{"compound": "MoWPt4", "space_group": "Pmmn", "system": "2 + 2 superlattice", "method": "PET-MAD-S 1.6 (machine-learned potential)", "Hill shear modulus [GPa]": 134.3, "Hill-averaged Young's modulus [GPa]": 343.1, "polycrystalline Poisson's ratio ν (Hill average)": 0.278, "speed of sound (longitudinal, polycrystalline) [km s⁻¹]": 4.749, "v_t (polycrystal) [km s⁻¹]": 2.635, "Debye characteristic temperature from elastic data [K]": 353.0}
{"compound": "MnFeCo2Ge2", "space_group": "Pmc21, #26", "system": "superlattice with 1/1 periodicity", "method": "DFT-PBEsol", "D(E) averaged from about 0.4 eV below to about 0.4 eV above E_F [states/eV per atom]": 0.828, "spin polarization P close to the Fermi level [%]": -39.00, "largest on-site spin moment [μB]": 2.951}